Compound & Symmetry & Case & Functional & Remark & Result \\
\hline
TiSnPtS6 & Cm & sheet, 1 layer & rVV10 & - & mh* (harmonic average over directions) 0.361 mₑ \\
Y₃Sc₂InN₆ & Pmm2 & - & HSEsol & - & mh* (harmonic average over directions) 0.415 mₑ \\
AlGa₃P₂As₂ & P1̄ & - & PBEsol & - & mh* (harmonic average over directions) 0.216 mₑ; Ga₂PAs–Al₂PAs mixing energy (P21/m endmembers as reference) -5.363 meV atom⁻¹ \\
YSc₂InN₄ & P2/m & - & PBEsol & - & mh* (harmonic average over directions) 0.396 mₑ; Hill shear modulus 125.2 GPa; polycrystalline Young's modulus (Hill) 308.1 GPa; Hill-averaged Poisson ratio 0.230; aggregate compressional wave velocity VP 7.785 km s⁻¹; polycrystalline shear wave velocity 4.611 km s⁻¹ \\
PdN₂O₆ & P2₁/c & - & optB88-vdW & doubtful & mh* (harmonic average over directions) 3.515 mₑ \\
LuScTa₂O₈ & P2 & - & LDA & doubtful & mh* (harmonic average over directions) 2.286 mₑ \\
AgZn₂BO₄ & I4̄2m & - & LDA & - & mh* (harmonic average over directions) 1.423 mₑ \\
Ti₂SeS₅ & Pm & - & rev-vdW-DF2 & doubtful: the gap is so narrow that the bands may be inverted & mh* (harmonic average over directions) 0.535 mₑ \\
InSbS₃ & C2/m & two-dimensional (2D) nanosheet, 2 layers & r2SCAN+D3(BJ) & - & mh* (harmonic average over directions) 0.757 mₑ \\
Ga₂SSeTe & Cm & - & MS1 & - & mh* (harmonic average over directions) 0.663 mₑ \\
In₂PAs & Pmc2₁ & - & r2SCAN & - & mh* (harmonic average over directions) 0.124 mₑ \\
ZrTi₂Sn₂S₁₀ & C2/m & - & r2SCAN+rVV10 & - & mh* (harmonic average over directions) 0.907 mₑ \\
HgZn₄Te₅ & R3m & - & PBEsol & - & mh* (harmonic average over directions) 0.149 mₑ \\
Li₄SnPbS₄Se₂ & Cm & - & PBEsol & - & mh* (harmonic average over directions) 0.727 mₑ; Li₂SnS₂Se–Li₂PbS₂Se mixing energy (Cmc21 endmembers as reference) -0.196 meV atom⁻¹ \\
UO₂F₂ & R3̄m & two-dimensional (2D) nanosheet, 2 layers & SOGGA & - & mh* (harmonic average over directions) 4.538 mₑ \\
BeOsSi & I4mm & - & TPSS & - & mh* (harmonic average over directions) 0.306 mₑ \\
MgHgZn₆S₄Se₄ & Fmm2 & - & HSE06 & - & mh* (harmonic average over directions) 0.400 mₑ; HgZn₃S₂Se₂–MgZn₃S₂Se₂ mixing energy (Pmm2 endmembers as reference) -1.293 meV atom⁻¹ \\
Be₂ZnHgS₄ & Pm & - & PBEsol+D3 & - & mh* (harmonic average over directions) 0.862 mₑ \\
AgCdGaTe3 & Cm & - & r2SCAN & doubtful: the gap is so narrow that the bands may be inverted & mh* (harmonic average over directions) 0.130 mₑ \\
HfSn₂S₆ & C2/m & - & LDA & - & mh* (harmonic average over directions) 0.595 mₑ \\
ZrHf₂Se₃S₃ & Cm & - & r2SCAN+D3(BJ) & - & mh* (harmonic average over directions) 0.660 mₑ; Hill shear modulus 24.91 GPa; polycrystalline Young's modulus (Hill) 60.68 GPa; ZrHf₂Se₆–ZrHf₂S₆ mixing energy (P3̄1m endmembers as reference) 2.169 meV atom⁻¹; Hill-averaged Poisson ratio 0.218 \\
BaAu₂SnSe₄ & I222 & - & mBJ & - & mh* (harmonic average over directions) 0.649 mₑ \\
GdSI & Pmmn & - & r2SCAN+D3(BJ) & - & mh* (harmonic average over directions) 0.903 mₑ; largest on-site spin moment 6.768 μB \\
As₂OS₂ & P1 & two-dimensional (2D) nanosheet, 1 layer & LDA & doubtful & mh* (harmonic average over directions) 1.608 mₑ \\
Mo₃Se₄Te₂ & Cm & - & vdW-DF2 & - & mh* (harmonic average over directions) 1.194 mₑ \\
NaTaBr6 & C2/m & sheet, 2 layers & rVV10 & doubtful & mh* (harmonic average over directions) 1.800 mₑ \\
Cu₂SiSe₃ & Cmc2₁ & - & r2SCAN+D4 & - & mh* (harmonic average over directions) 0.688 mₑ \\
MgMoO₄ & P4/nbm & - & WC & - & mh* (harmonic average over directions) 2.791 mₑ \\
CsVCl6 & C2/m & - & PBEsol & doubtful & mh* (harmonic average over directions) 1.926 mₑ \\
CdHgGeTe₄ & C2 & - & AM05 & doubtful & mh* (harmonic average over directions) 0.222 mₑ \\
Sr₆Te₂SeI₆ & C2/m & - & rMS-RPBEl & - & mh* (harmonic average over directions) 0.873 mₑ \\
Cs₂AgCoI₄Cl₂ & C2/m & - & HSE06 & - & mh* (harmonic average over directions) 1.459 mₑ; Cs₂AgCoCl₆–Cs₂AgCoI₆ mixing energy (P3̄m1 endmembers as reference) 2.945 meV atom⁻¹ \\